DFT results

formula & case & theory & remark & nitrogen character of the conduction band edge [%] & difference in conduction band edge energy between spin channels (minority minus majority) [eV] \\
\hline
Si₃Ge in the P-4m2 structure with 0.521% substitution of Si by N (1.9×10²⁰ cm⁻³) & ordered alloy, periodic array of neutral dopants, site beside 4 Si, at the undoped r2SCAN lattice, site symmetry m, no spin-orbit coupling & LAK on r²SCAN geometries & not checked against measurements & 0.0 & 0.003 \\